Calculated properties

dissociative (e,2e) reaction of gas-phase MoSCl$_3$ leading to neutral MoCl$_3$ and the S⁺ ion
functional: B2GP-PLYP-D3(BJ)//ωB97X-D3(BJ)
remark: not checked against measurements
reaction threshold energy from thermochemistry at 0 K: 14.68 eV

electron-impact dissociative attachment of Rh(O)H gas forming RhH and O⁻
functional: r2SCAN-D4//ωB97X-D3(BJ)
remark: not checked against measurements
reaction threshold energy from thermochemistry at 0 K: 2.67 eV

gas-phase ion-pair formation e⁻ + AlHMeCl → AlMeCl⁺ + H⁻ + e⁻
functional: ωB97M-V//ωB97X-D3(BJ)
remark: not checked against measurements
reaction threshold energy from thermochemistry at 0 K: 9.68 eV

gaseous YOCl, name: chlorooxoyttrium
functional: binary-encounter-Bethe (BEB) theory on Hartree-Fock orbitals with an ωB97M-V threshold
remark: not checked against measurements; Hartree-Fock's electronic state may differ from DFT's
total electron impact ionisation cross-section at 70 eV: 9.80 Å²
total electron impact ionisation cross-section at 100 eV: 9.51 Å²
total electron impact ionisation cross-section at 200 eV: 7.55 Å²
total electron impact ionisation cross-section at 500 eV: 4.44 Å²
total electron impact ionisation cross-section at 1000 eV: 2.69 Å²

Si(001)-(2×1):H surface, apart from the reacting sites, reaction GeH3* + H* → GeH2* + H2(g) (elimination from an adsorbed fragment; the group's H leaves with the other site's H) at the two atoms of one dimer (Ge-GeH3 and Ge-H), 2.36 nm² slab cell
functional: transition-state theory on RPBE//r2SCAN+rVV10
remark: not checked against measurements; may be too high, as the path was followed without spin
base-10 logarithm of the barrier-crossing rate constant in s⁻¹ at 400 °C: 0.6
base-10 logarithm of the barrier-crossing rate constant in s⁻¹ at 600 °C: 3.7
base-10 logarithm of the barrier-crossing rate constant in s⁻¹ at 800 °C: 5.7
base-10 logarithm of the barrier-crossing rate constant in s⁻¹ at 1000 °C: 7.1

Ni on Ag(110) in pseudomorphic registry
functional: PBEsol
remark: the same calculation in r2SCAN+rVV10 missed its lab check on wetting; two layers have merged into one denser, buckled layer
layer-resolved formation energy per atom, ML 2, relative to unstrained bulk metal: 0.62 eV
layer-resolved formation energy per atom, ML 3, relative to unstrained bulk metal: -0.07 eV

a-Ga$_2$O$_3$, O atom (bonded to 4 Ga at 1.90 to 2.11 Å), melt-quench model no. 1, without defects
functional: r2SCAN
remark: such values missed their lab check; a learned potential made the glass
¹⁷O NMR quadrupolar coupling parameter C_Q: 1.81 MHz
quadrupolar asymmetry: 0.50

one Ti atom on free-standing pristine graphene, at 2% biaxial tension
functional: r2SCAN+rVV10
remark: not checked against measurements; assumes that the spin changes freely
cross-layer diffusion barrier starting at the landing site: 6.45 eV

loss of one B atom from adsorbed BN(CH$_3$)$_2$ to the Mo(110) surface, leaving N(CH$_3$)$_2$* and B*
functional: harmonic transition-state theory on RPBE//rev-vdW-DF2
log10 of the forward rate constant in s⁻¹ at 200 °C: -1.2
log10 of the forward rate constant in s⁻¹ at 300 °C: 1.3
log10 of the forward rate constant in s⁻¹ at 400 °C: 3.0
log10 of the backward rate constant in site⁻¹ s⁻¹ at 300 °C and unit coverages: 6.6

β-silicon nitride (No. 176), Au$_\text{Si}$ center
functional: G0W0 from r2SCAN + r2SCAN relaxation energies
remark: spin-orbit coupling matters here, and is left out; less sure for a partly filled d or f shell; the host's gap may be too narrow; not converged with the cell's size; not checked against measurements
E(0/−) - E$_{VBM}$: 1.72 eV
E(−/2−) - E$_{VBM}$: 2.73 eV

bare Ir(111), B atom (in BH; bonded to H, and to 3 Ir of the surface) of reacted BH3 (split into BH (on Ir) and 2 × H (on Ir)), coverage 0.98 per nm²
functional: r2SCAN+rVV10
remark: other products may be lower
interatomic distance between bonded B and H atoms: 1.19 Å
minimum B–Ir bond distance to the substrate: 2.10 Å
length of the longest bond from boron to surface iridium: 2.14 Å
height h above the top non-H atom of the adsorbate-free slab: 1.5 Å

tetragonal lead titanate (No. 99), Zn$_\text{i}$ center
functional: DD-RSH-CAM
remark: a lower state may be missing; a further charge may be stable; this method missed its lab check
upper limit of the stable charge-state range: 2 e
minimum stable charge state: 0.00 e

gas-phase dissociative ionization e⁻ + B(OMe) → B + OCH3⁺ (rearranged) + 2 e⁻
functional: CCSD(T)//ωB97X-D3(BJ)
remark: not checked against measurements
reaction threshold energy from thermochemistry at 0 K: 13.35 eV

gas-phase dissociation InMe(hfac) → InMe + hfac, hfac: hexafluoroacetylacetonato
functional: B2GP-PLYP-D3(BJ)//ωB97X-D3(BJ)
remark: not checked against measurements
energy required to break the bond at T = 0 K: 2.88 eV

O-vacancy defect near the interface of an amorphous Al$_2$O$_3$ film on amorphous In$_3$GaZn$_2$O$_8$, 0.4 Å into the a-Al$_2$O$_3$ from interface 1
functional: HISS
remark: one site in one model; one charge is only metastable; a lower structure may be missing; the same calculation in HSE06 missed its lab check
+2/+1 trap level above the valence band edge of amorphous In$_3$GaZn$_2$O$_8$: 5.59 eV
+2/0 trap level above the valence band edge of amorphous In$_3$GaZn$_2$O$_8$: 4.51 eV

regular Si-O bond near the interface of HfO2/SiO2 on Si0.75Ge0.25(001) strained to Si, 0.5 Å into the amorphous SiO2 from interface 1, the upper (001) face of Si0.75Ge0.25 against SiO2, total charge 0, reaction: Si-O + H2O → Si-OH + H-O
functional: HSE06
remark: one path at one site in one model; may include a change elsewhere in the stack; the end differs between HSE06 and r2SCAN; not checked against measurements
final-state energy relative to the isolated neutral site and gas-phase H$_2$O: 0.25 eV